DFT results

With PBE, we obtain for Nb2TiZr3N6 (Pm) (uniaxial [100] strain of +3%) a longest N–X distance (X = first-shell neighbor) of 2.432 Å and a mean transverse strain ε_trans of -0.770 %.
With r²SCAN, we obtain for V3Ti4N7 (C2/m) (uniaxial [100] strain of +2%) a longest N–X distance (X = first-shell neighbor) of 2.191 Å and a mean transverse strain ε_trans of -0.544 %.
Calculations on AlGa3B2N6 (Cm) with r2SCAN+D3(BJ) (remark: doubtful: the result may have an error that comes from the set-up or the analysis) yield a longest N–X distance (X = first-shell neighbor) of 1.867 Å.
Calculations on CrMoN2 (Pmm2) (-1% biaxial strain in the (001) plane) with PBEsol yield a longest N–X distance (X = first-shell neighbor) of 2.112 Å and a strain perpendicular to the (001) plane of 0.622 %.
With PBEsol, we obtain for InGaN2 (Cm) (+1.2% biaxial strain in the (010) plane) a longest N–X distance (X = first-shell neighbor) of 2.206 Å and a strain perpendicular to the (010) plane of -0.888 %.
With PBEsol, we obtain for AlGaIn2N4 (Pc) (-1.6% (001) biaxial strain) a longest N–X distance (X = first-shell neighbor) of 2.147 Å and a strain perpendicular to the (001) plane of 0.894 %.
Calculations on VNb3Ti2N6 (Cm) (-2% (001) biaxial strain) with PBE yield a longest N–X distance (X = first-shell neighbor) of 2.314 Å and a strain perpendicular to the (001) plane of 1.574 %.
Calculations on MoWLa2N6 (Pmm2) (uniaxial [010] strain of +1.2%) with PBE yield a longest N–X distance (X = first-shell neighbor) of 2.027 Å and a mean transverse strain ε_trans of -0.798 %.